Computed values

Within r2SCAN+rVV10, Ru(C5H5)2 adsorbed on the clean W(110) surface (coverage 0.88 per nm², intact) (remark: partly dissociated, with a bond stretched by over 18%) is found to have an adsorbate charge state from Bader charge analysis (net charge, electron gain negative) of -1.66 e and a work function change upon adsorption of -1.51 eV. Within HSE06-D3//r2SCAN+rVV10, ClF3 on an a-InGaZnO4 surface with an OH density of 6.9 nm⁻² (coverage 0.86 per nm², reacted: split into OF2Cl (with O from the surface, on In) and F (on In), 1 Cl-F bond opened) (remark: not checked against measurements; one small patch, and a learned potential made the glass; the surface is metastable, as it has a lower form; other products may be lower) is found to have an E_ads for reactive adsorption from the gas phase (negative if exothermic) of -2.20 eV.